Simulation summary

PBEsol on r2SCAN geometries gives vanadium diffusing by the vacancy mechanism in Al₂Cu in I4/mcm, tetragonal (occupying the Al lattice site, associated with a missing Al atom) a V magnetic moment at the saddle point of 1.76 Bohr magnetons.

optB86b-vdW on r2SCAN geometries predicts that interstitial V in WN in Pm-3m has a magnetic moment on the V atom of 0 Bohr magnetons.